DFT results

AgRbS2 (#127) / r2SCAN+rVV10 / formation enthalpy -0.55 eV atom⁻¹
Ni2LaNaO6 (#156) / r2SCAN / formation enthalpy -1.78 eV atom⁻¹
Os4EuSi4 (#139) / r2SCAN / formation enthalpy -0.48 eV atom⁻¹
LiSbSiO4 (#1) / r2SCAN+U / formation enthalpy -2.37 eV atom⁻¹
K2FeIO6 (P-3m1) / r2SCAN / formation enthalpy -1.12 eV atom⁻¹
V2TiP2S (#194) / r2SCAN / formation enthalpy -1.11 eV atom⁻¹
GdPtAs (P-6m2) / r2SCAN / formation enthalpy -1.35 eV atom⁻¹
La2I2Br (#12) / r2SCAN+D4 / formation enthalpy -1.58 eV atom⁻¹
CuPSe4 (#15) / r2SCAN / formation enthalpy -0.10 eV atom⁻¹
CsGeBr2Cl (#8) / r2SCAN+rVV10 / formation enthalpy -1.35 eV atom⁻¹
CaCuPt2O6 (Cmmm) / r2SCAN / formation enthalpy -1.26 eV atom⁻¹
LiNa4F5 (#139) / r2SCAN / formation enthalpy -2.96 eV atom⁻¹
SnMg2S4 (#82) / r2SCAN+rVV10 / formation enthalpy -1.11 eV atom⁻¹
CoBeSiO4 (#24) / r2SCAN+U / formation enthalpy -2.51 eV atom⁻¹
CoGeWO6 (#102) / r2SCAN+U / formation enthalpy -1.90 eV atom⁻¹
Na2ZrS3 (C2/m) / r2SCAN / formation enthalpy -1.72 eV atom⁻¹